Computed values

- BiNi6La12 (Im-3): r²SCAN absolute value of the nuclear quadrupole coupling constant of nickel 28.0 MHz, max. NQR freq. (Ni) 14.6 MHz, principal EFG component V_zz at the Bi site 0.00 ×10²¹ V/m²
- CaMgGa (Pmmn): r²SCAN absolute value of the nuclear quadrupole coupling constant of magnesium 3.34 MHz, max. NQR freq. (Mg) 0.919 MHz, principal EFG component V_zz at the Ga site 4.79 ×10²¹ V/m², Ga quadrupolar asymmetry parameter η_Q 0.56, absolute value of the nuclear quadrupole coupling constant of gallium 19.8 MHz, max. NQR freq. (Ga) 10.4 MHz
- BiBaF6 (R-3m): r²SCAN absolute value of the nuclear quadrupole coupling constant of bismuth 158 MHz, max. NQR freq. (Bi) 26.3 MHz, principal EFG component V_zz at the F site 11.2 ×10²¹ V/m², F quadrupolar asymmetry parameter η_Q 0.32
- RuGaO4 (P2_1/c): r²SCAN absolute value of the nuclear quadrupole coupling constant of ruthenium 63.2 MHz, max. NQR freq. (Ru) 17.4 MHz
- MnSbO (P4/nmm): r2SCAN+rVV10 absolute value of the nuclear quadrupole coupling constant of antimony 356 MHz, max. NQR freq. (Sb) 107 MHz, principal EFG component V_zz at the O site -4.60 ×10²¹ V/m², O quadrupolar asymmetry parameter η_Q 0.00, absolute value of the nuclear quadrupole coupling constant of oxygen 2.85 MHz, max. NQR freq. (O) 0.854 MHz
- ScGeTaO6 (P4_2nm): r²SCAN absolute value of the nuclear quadrupole coupling constant of germanium 15.5 MHz, max. NQR freq. (Ge) 2.53 MHz, principal EFG component V_zz at the Ta site -12.7 ×10²¹ V/m², Ta quadrupolar asymmetry parameter η_Q 0.55, absolute value of the nuclear quadrupole coupling constant of tantalum 971 MHz, max. NQR freq. (Ta) 201 MHz
- Al3Au6Ca2 (R-3c): r²SCAN absolute value of the nuclear quadrupole coupling constant of aluminum 6.82 MHz, max. NQR freq. (Al) 1.82 MHz
- NbKOBr4 (C2): r2SCAN+rVV10 absolute value of the nuclear quadrupole coupling constant of niobium 112 MHz, max. NQR freq. (Nb) 18.7 MHz, principal EFG component V_zz at the O site -1.89 ×10²¹ V/m², O quadrupolar asymmetry parameter η_Q 0.31, absolute value of the nuclear quadrupole coupling constant of oxygen 1.17 MHz, max. NQR freq. (O) 0.345 MHz
- InTi6Hf (Amm2): r²SCAN absolute value of the nuclear quadrupole coupling constant of indium 13.3 MHz, max. NQR freq. (In) 2.21 MHz
- MnNa2GeF6 (R3): r2SCAN+U absolute value of the nuclear quadrupole coupling constant of germanium 6.63 MHz, max. NQR freq. (Ge) 1.10 MHz
- Sr2Ga3Al4Ge (P-4m2): r²SCAN absolute value of the nuclear quadrupole coupling constant of germanium 44.0 MHz, max. NQR freq. (Ge) 7.33 MHz
- anhydrite (CaSO4) (Cmcm): r²SCAN absolute value of the nuclear quadrupole coupling constant of sulfur 0.948 MHz, max. NQR freq. (S) 0.478 MHz
- Ti4RuBi2 (I4/mcm): r²SCAN absolute value of the nuclear quadrupole coupling constant of ruthenium 52.4 MHz, max. NQR freq. (Ru) 15.7 MHz, principal EFG component V_zz at the Bi site 26.6 ×10²¹ V/m², Bi quadrupolar asymmetry parameter η_Q 0.33, absolute value of the nuclear quadrupole coupling constant of bismuth 271 MHz, max. NQR freq. (Bi) 44.8 MHz
- Mn4Be3Ge3O12S (P-43n): r2SCAN+U absolute value of the nuclear quadrupole coupling constant of manganese 12.5 MHz, max. NQR freq. (Mn) 3.74 MHz, principal EFG component V_zz at the Ge site 0.52 ×10²¹ V/m², Ge quadrupolar asymmetry parameter η_Q 0.00, absolute value of the nuclear quadrupole coupling constant of germanium 2.45 MHz, max. NQR freq. (Ge) 0.408 MHz
- Ca3CuAl3Ge2 (P-62m): r²SCAN absolute value of the nuclear quadrupole coupling constant of copper 7.30 MHz, max. NQR freq. (Cu) 3.65 MHz, principal EFG component V_zz at the Al site -1.24 ×10²¹ V/m², Al quadrupolar asymmetry parameter η_Q 0.19, absolute value of the nuclear quadrupole coupling constant of aluminum 4.38 MHz, max. NQR freq. (Al) 1.31 MHz
- ZnCuCa2 (Amm2): r²SCAN absolute value of the nuclear quadrupole coupling constant of zinc 10.6 MHz, max. NQR freq. (Zn) 2.88 MHz
- AlMoV14 (Cmmm): r²SCAN absolute value of the nuclear quadrupole coupling constant of aluminum 1.64 MHz, max. NQR freq. (Al) 0.491 MHz
- BiCuPd2 (P4/mmm): r²SCAN absolute value of the nuclear quadrupole coupling constant of copper 8.73 MHz, max. NQR freq. (Cu) 4.37 MHz, principal EFG component V_zz at the Bi site -6.16 ×10²¹ V/m², Bi quadrupolar asymmetry parameter η_Q 0.00, absolute value of the nuclear quadrupole coupling constant of bismuth 62.8 MHz, max. NQR freq. (Bi) 10.5 MHz
- Sn2PdNiBa (I-4m2): r²SCAN absolute value of the nuclear quadrupole coupling constant of palladium 53.7 MHz, max. NQR freq. (Pd) 16.1 MHz, principal EFG component V_zz at the Sn site 13.2 ×10²¹ V/m², Sn quadrupolar asymmetry parameter η_Q 0.20
- hexagonal VBaS3 (P6_3/mmc): r²SCAN absolute value of the nuclear quadrupole coupling constant of vanadium 1.45 MHz, max. NQR freq. (V) 0.311 MHz, principal EFG component V_zz at the S site -2.98 ×10²¹ V/m², S quadrupolar asymmetry parameter η_Q 0.24, absolute value of the nuclear quadrupole coupling constant of sulfur 5.00 MHz, max. NQR freq. (S) 2.52 MHz
- InScMnTe3 (P2_1/m): r2SCAN+rVV10 absolute value of the nuclear quadrupole coupling constant of scandium 3.04 MHz, max. NQR freq. (Sc) 0.633 MHz, principal EFG component V_zz at the In site 1.93 ×10²¹ V/m², In quadrupolar asymmetry parameter η_Q 0.20, absolute value of the nuclear quadrupole coupling constant of indium 36.0 MHz, max. NQR freq. (In) 5.98 MHz
- MnZn2Br6 (Ibam): r2SCAN+U+rVV10 absolute value of the nuclear quadrupole coupling constant of manganese 24.1 MHz, max. NQR freq. (Mn) 6.83 MHz
- CoNiRbCl6 (P312): r2SCAN+U+rVV10 absolute value of the nuclear quadrupole coupling constant of nickel 1.82 MHz, max. NQR freq. (Ni) 0.908 MHz, principal EFG component V_zz at the Co site -0.74 ×10²¹ V/m², Co quadrupolar asymmetry parameter η_Q 0.00, absolute value of the nuclear quadrupole coupling constant of cobalt 7.51 MHz, max. NQR freq. (Co) 1.61 MHz
- Zn2MnP2O8 (P2_1/c): r2SCAN+U absolute value of the nuclear quadrupole coupling constant of manganese 41.9 MHz, max. NQR freq. (Mn) 12.2 MHz, principal EFG component V_zz at the P site -1.36 ×10²¹ V/m², P quadrupolar asymmetry parameter η_Q 0.56
- Mo2TaSe6 (C2/m): r2SCAN+rVV10 absolute value of the nuclear quadrupole coupling constant of molybdenum 4.71 MHz, max. NQR freq. (Mo) 1.41 MHz
- Zn2RuBaGe (P4/mmm): r²SCAN absolute value of the nuclear quadrupole coupling constant of ruthenium 12.9 MHz, max. NQR freq. (Ru) 3.86 MHz, principal EFG component V_zz at the Zn site -13.5 ×10²¹ V/m², Zn quadrupolar asymmetry parameter η_Q 0.28, absolute value of the nuclear quadrupole coupling constant of zinc 39.7 MHz, max. NQR freq. (Zn) 11.7 MHz
- ZnPtPd (Cmcm): r²SCAN absolute value of the nuclear quadrupole coupling constant of zinc 4.74 MHz, max. NQR freq. (Zn) 1.42 MHz
- GaZnPd6Ba2 (C2/m): r²SCAN absolute value of the nuclear quadrupole coupling constant of zinc 26.3 MHz, max. NQR freq. (Zn) 7.85 MHz, principal EFG component V_zz at the Ga site -11.8 ×10²¹ V/m², Ga quadrupolar asymmetry parameter η_Q 0.00, absolute value of the nuclear quadrupole coupling constant of gallium 48.6 MHz, max. NQR freq. (Ga) 24.3 MHz
- Cr2InKO8 (R-3): r²SCAN absolute value of the nuclear quadrupole coupling constant of indium 14.1 MHz, max. NQR freq. (In) 2.36 MHz, principal EFG component V_zz at the Cr site -0.46 ×10²¹ V/m², Cr quadrupolar asymmetry parameter η_Q 0.00, absolute value of the nuclear quadrupole coupling constant of chromium 1.67 MHz, max. NQR freq. (Cr) 0.833 MHz
- InLi8O6 (R-3): r²SCAN absolute value of the nuclear quadrupole coupling constant of oxygen 3.48 MHz, max. NQR freq. (O) 1.04 MHz
- SnAl3Ga2Sr5 (P-6m2): r²SCAN absolute value of the nuclear quadrupole coupling constant of aluminum 2.37 MHz, max. NQR freq. (Al) 0.662 MHz
- CrAlO2Cl2 (Pmm2): r2SCAN+U+rVV10 absolute value of the nuclear quadrupole coupling constant of chromium 14.1 MHz, max. NQR freq. (Cr) 7.10 MHz